Computed values

Co6Mg3AlSi2 (space group Immm) was studied in r2SCAN, where its compression modulus equals 175 GPa.